When a neutral Se vacancy defect (Vac_Se) (site 1 of 2) in Sn₃TiS₄Se₄ (C2) (24-atom cell) is calculated with DFT-PBEsol, the computed occupied-unoccupied gap is 0.000 eV.